Computed values

Compound; Case; Functional; Remark; Harmonic frequency ω [cm-1]
(101) surface of α-cristobalite SiO2 with 4.9 Q³ silanols/nm²; band of the O-H stretch of hydrogen-bonded OH bonded to Si (one mode per cell) at the reacting site after the step O-H* + Hf(MeCp)2Me(OMe) → O-Hf(MeCp)Me(OMe)* + MeCpH, 1.6 nm² supercell; rev-vdW-DF2; "such values missed their lab check in r2SCAN+rVV10; the product may have lower forms"; 3128